DFT results

## ZnAuHf₄N₂ (11-20) surface (P-6m2, no. 187), 6.4 Å slab
DFT-r2SCAN results
surface energy: 1.9 J/m2